DFT results

Within PET-OMat-S (machine-learned potential), CuAgHgSiSe2Te2 in C2 is found to have a shear modulus (Hill average) of 16.50 GPa, a Young's modulus (Hill average) of 44.16 GPa, a Poisson's ratio (Hill average) of 0.338, a longitudinal speed of sound in a polycrystal of 3.326 km/s, a transverse speed of sound in a polycrystal of 1.646 km/s and an elastic Debye temperature of 181.8 K.

Within PET-OMat-S (machine-learned potential), ordered Ta₀.₅Nb₁.₅CoSi₂ in C2 is found to have a shear modulus (Hill average) of 129.4 GPa, a Young's modulus (Hill average) of 320.7 GPa, a Poisson's ratio (Hill average) of 0.239, a longitudinal speed of sound in a polycrystal of 6.856 km/s, a transverse speed of sound in a polycrystal of 4.013 km/s and an elastic Debye temperature of 546.3 K.

Within WC, TlYbBr3 in Pm-3m is found to have a shear modulus (Hill average) of 9.48 GPa, a Young's modulus (Hill average) of 24.88 GPa, an elastic constant C11 of 58.86 GPa, an elastic constant C12 of 3.64 GPa, an elastic constant C44 of 3.72 GPa and a Poisson's ratio (Hill average) of 0.312.

Within PET-MAD-S 1.6+D3(BJ) (machine-learned potential), Hg4Se3S in Cm is found to have a shear modulus (Hill average) of 10.37 GPa, a Young's modulus (Hill average) of 26.96 GPa, a highest zone-centre vibration of the computed cell of 326.5 cm⁻¹, an energy relative to the Pm order of 0.227 meV/atom and a Poisson's ratio (Hill average) of 0.299.

Sc₆As₃Sb₂Bi in C2/m was studied in SevenNet-0 (machine-learned potential), where its shear modulus (Hill average) equals 22.32 GPa, its Young's modulus (Hill average) equals 60.77 GPa, its Poisson's ratio (Hill average) equals 0.361, its longitudinal speed of sound in a polycrystal equals 4.276 km/s, its transverse speed of sound in a polycrystal equals 1.993 km/s and its elastic Debye temperature equals 233.9 K.

Within MACE-MPA-0 (machine-learned potential), Fe₆AlGe₂ in P6̄2m is found to have a shear modulus (Hill average) of 35.00 GPa, a Young's modulus (Hill average) of 97.46 GPa, an elastic constant C11 of 192.4 GPa, an elastic constant C12 of 141.2 GPa, an elastic constant C13 of 122.4 GPa and an elastic constant C33 of 199.2 GPa.

RuAg₃Co₂ in P3m1 was studied in PET-OMat-S (machine-learned potential), where its shear modulus (Hill average) equals 45.47 GPa, its Young's modulus (Hill average) equals 122.8 GPa, its elastic constant C11 equals 246.9 GPa, its elastic constant C12 equals 115.9 GPa, its elastic constant C13 equals 78.64 GPa and its elastic constant C33 equals 200.9 GPa.

Within SevenNet-l3i5 (machine-learned potential), RhPdP in P4/nmm (on the lattice of RhPdAs) is found to have a shear modulus (Hill average) of 21.38 GPa, a Young's modulus (Hill average) of 59.99 GPa, an elastic constant C11 of 129.7 GPa, an elastic constant C12 of 88.22 GPa, an elastic constant C13 of 74.02 GPa and an elastic constant C33 of 204.2 GPa.

Within SevenNet-l3i5 (machine-learned potential), ordered La₂PtPdAs₁.₅P₀.₅ in Cm (Cm order) is found to have a shear modulus (Hill average) of 31.62 GPa, a Young's modulus (Hill average) of 85.39 GPa, a highest zone-centre vibration of the computed cell of 266.6 cm⁻¹, an energy relative to the Imm2 order of -5.849 meV/atom, a Poisson's ratio (Hill average) of 0.350 and a longitudinal speed of sound in a polycrystal of 3.965 km/s.

ordered NbCoGe₀.₅Si₀.₅ in Pmc2₁ was studied in PET-OMat-S (machine-learned potential), where its shear modulus (Hill average) equals 105.6 GPa, its Young's modulus (Hill average) equals 269.8 GPa, its Poisson's ratio (Hill average) equals 0.277, its longitudinal speed of sound in a polycrystal equals 6.523 km/s, its transverse speed of sound in a polycrystal equals 3.620 km/s and its elastic Debye temperature equals 499.4 K.

AgAuCu₃In in P3m1 was studied in PET-OMat-S (machine-learned potential), where its shear modulus (Hill average) equals 19.16 GPa, its Young's modulus (Hill average) equals 54.38 GPa, its elastic constant C11 equals 172.4 GPa, its elastic constant C12 equals 92.56 GPa, its elastic constant C13 equals 71.63 GPa and its elastic constant C33 equals 190.7 GPa.

Within MACE-MPA-0 (machine-learned potential), BaLa₂O₄ in Fd3̄m is found to have a shear modulus (Hill average) of 28.33 GPa, a Young's modulus (Hill average) of 76.61 GPa, an elastic constant C11 of 109.5 GPa, an elastic constant C12 of 74.53 GPa, an elastic constant C44 of 39.14 GPa and a Poisson's ratio (Hill average) of 0.352.

AlB₇P₆As₂ in P3m1 was studied in MACE-MPA-0 (machine-learned potential), where its shear modulus (Hill average) equals 59.14 GPa, its Young's modulus (Hill average) equals 153.2 GPa, its elastic constant C11 equals 222.3 GPa, its elastic constant C12 equals 77.76 GPa, its elastic constant C13 equals 78.19 GPa and its elastic constant C33 equals 207.8 GPa.

Within PET-MAD-S 1.6+D3(BJ) (machine-learned potential), ScSiSe₃ in R3̄ is found to have a shear modulus (Hill average) of 20.76 GPa, a Young's modulus (Hill average) of 51.32 GPa, an elastic constant C11 of 106.5 GPa, an elastic constant C12 of 23.31 GPa, an elastic constant C13 of 10.56 GPa and an elastic constant C33 of 34.95 GPa.

Within r2SCAN meta-GGA, CsFe₂As₂ in I4/mmm (remark: doubtful) is found to have a shear modulus (Hill average) of 23.89 GPa, a Young's modulus (Hill average) of 61.84 GPa, an elastic constant C11 of 69.54 GPa, an elastic constant C12 of 50.69 GPa, an elastic constant C13 of 35.00 GPa and an elastic constant C33 of 72.49 GPa.

Mg2Co2Ge in P4/mbm was studied in r2SCAN meta-GGA (remark: doubtful), where its shear modulus (Hill average) equals 54.76 GPa, its Young's modulus (Hill average) equals 140.4 GPa, its elastic constant C11 equals 199.1 GPa, its elastic constant C12 equals 123.1 GPa, its elastic constant C13 equals 46.32 GPa and its elastic constant C33 equals 164.6 GPa.

Cr₃Ni in Pm3̄n was studied in PET-OMat-S (machine-learned potential), where its shear modulus (Hill average) equals 86.53 GPa, its Young's modulus (Hill average) equals 228.9 GPa, its elastic constant C11 equals 383.9 GPa, its elastic constant C12 equals 130.3 GPa, its elastic constant C44 equals 66.70 GPa and its Poisson's ratio (Hill average) equals 0.323.

Within PET-MAD-S 1.6 (machine-learned potential), ScHf₂In₃ in Cmmm is found to have a shear modulus (Hill average) of 36.99 GPa, a Young's modulus (Hill average) of 95.65 GPa, a Poisson's ratio (Hill average) of 0.293, a longitudinal speed of sound in a polycrystal of 3.621 km/s, a transverse speed of sound in a polycrystal of 1.960 km/s and an elastic Debye temperature of 234.4 K.

V₄CrSi₃ in I4/mcm was studied in SevenNet-0 (machine-learned potential), where its shear modulus (Hill average) equals 47.02 GPa, its Young's modulus (Hill average) equals 130.1 GPa, its elastic constant C11 equals 269.6 GPa, its elastic constant C12 equals 156.1 GPa, its elastic constant C13 equals 137.8 GPa and its elastic constant C33 equals 265.1 GPa.

Ba2SrZr3O9 in Pmm2 was studied in SevenNet-0 (machine-learned potential), where its shear modulus (Hill average) equals 79.72 GPa, its Young's modulus (Hill average) equals 202.4 GPa, its Poisson's ratio (Hill average) equals 0.270, its longitudinal speed of sound in a polycrystal equals 6.677 km/s, its transverse speed of sound in a polycrystal equals 3.749 km/s and its elastic Debye temperature equals 501.2 K.

Hf₅Si₂N₃ in R3̄m was studied in PET-OMat-S (machine-learned potential), where its shear modulus (Hill average) equals 90.03 GPa, its Young's modulus (Hill average) equals 231.2 GPa, its elastic constant C11 equals 266.9 GPa, its elastic constant C12 equals 108.4 GPa, its elastic constant C13 equals 146.6 GPa and its elastic constant C33 equals 273.1 GPa.

Within PET-OMat-S (machine-learned potential), ordered Li₂HfSe₂.₅S₀.₅ in Pm is found to have a shear modulus (Hill average) of 18.07 GPa, a Young's modulus (Hill average) of 46.35 GPa, a Poisson's ratio (Hill average) of 0.283, a longitudinal speed of sound in a polycrystal of 3.302 km/s, a transverse speed of sound in a polycrystal of 1.817 km/s and an elastic Debye temperature of 220.2 K.

InGa₅AsP₅ in P3m1 was studied in PET-MAD-S 1.6 (machine-learned potential), where its shear modulus (Hill average) equals 43.39 GPa, its Young's modulus (Hill average) equals 108.7 GPa, its elastic constant C11 equals 136.8 GPa, its elastic constant C12 equals 44.02 GPa, its elastic constant C13 equals 34.49 GPa and its elastic constant C33 equals 157.8 GPa.

Within PET-OMat-S (machine-learned potential), FeCo₂Ga in P4/mmm is found to have a shear modulus (Hill average) of 81.82 GPa, a Young's modulus (Hill average) of 212.9 GPa, an elastic constant C11 of 311.6 GPa, an elastic constant C12 of 76.99 GPa, an elastic constant C13 of 148.8 GPa and an elastic constant C33 of 232.1 GPa.

TaMnNiRh in I4̄m2 (on the lattice of TaMnIrRh) was studied in PET-OMat-S (machine-learned potential) (remark: doubtful: it relaxed to a cell whose proportions differ from the given one's by over 8%), where its shear modulus (Hill average) equals 48.04 GPa, its Young's modulus (Hill average) equals 129.2 GPa, its Poisson's ratio (Hill average) equals 0.345, its longitudinal speed of sound in a polycrystal equals 4.300 km/s, its transverse speed of sound in a polycrystal equals 2.093 km/s and its elastic Debye temperature equals 283.6 K.

ordered ZrI₂.₅Br₀.₅ in Amm2 (on the lattice of Zr2I5Cl) was studied in r²SCAN+D3(BJ) (remark: doubtful: a control may not isolate what it is meant to, or may not be quite as described), where its shear modulus (Hill average) equals 8.35 GPa and its Young's modulus (Hill average) equals 20.36 GPa.

Within PET-OMat-S (machine-learned potential), BaCu₃InS₄ in Ama2 is found to have a shear modulus (Hill average) of 18.02 GPa, a Young's modulus (Hill average) of 48.60 GPa, a Poisson's ratio (Hill average) of 0.349, a longitudinal speed of sound in a polycrystal of 3.974 km/s, a transverse speed of sound in a polycrystal of 1.916 km/s and an elastic Debye temperature of 230.7 K.

Within PET-OMat-S (machine-learned potential), HgBe3S3Te in R3m is found to have a shear modulus (Hill average) of 18.36 GPa, a Young's modulus (Hill average) of 48.73 GPa, an elastic constant C11 of 112.4 GPa, an elastic constant C12 of 54.55 GPa, an elastic constant C13 of 10.97 GPa and an elastic constant C33 of 71.12 GPa.

Within r²SCAN+D3(BJ), ordered Hf₀.₅Ti₀.₅SSe in P2/m (on the lattice of HfZrS2Se2) is found to have a shear modulus (Hill average) of 21.65 GPa, a Young's modulus (Hill average) of 50.49 GPa and a Poisson's ratio (Hill average) of 0.166.

Cd₃Y₄Fe₂ in P2/m was studied in MACE-MPA-0 (machine-learned potential), where its shear modulus (Hill average) equals 24.86 GPa, its Young's modulus (Hill average) equals 64.11 GPa, its Poisson's ratio (Hill average) equals 0.289, its longitudinal speed of sound in a polycrystal equals 3.665 km/s, its transverse speed of sound in a polycrystal equals 1.995 km/s and its elastic Debye temperature equals 230.5 K.

Within PET-OMat-S (machine-learned potential), Ti₅Pt in C2/m is found to have a shear modulus (Hill average) of 38.77 GPa, a Young's modulus (Hill average) of 105.2 GPa, a Poisson's ratio (Hill average) of 0.357, a longitudinal speed of sound in a polycrystal of 4.903 km/s, a transverse speed of sound in a polycrystal of 2.312 km/s and an elastic Debye temperature of 303.8 K.

Within EAM (force field), Co3Pd in P-6m2 is found to have a shear modulus (Hill average) of 56.89 GPa, a Young's modulus (Hill average) of 154.2 GPa, an elastic constant C11 of 258.7 GPa, an elastic constant C12 of 157.5 GPa, an elastic constant C13 of 121.3 GPa and an elastic constant C33 of 282.0 GPa.